PBEsol gives InGaAsSb [P4/mmm] (at 0.5 GPa) an average volume per atom of 23.0 Å^3/atom.
vdW-DF predicts that BaCu$_{2}$Bi$_{4}$ [Cmmm] ((010)-plane biaxial strain: +1.6%) has a theoretical band gap of 0.00 eV.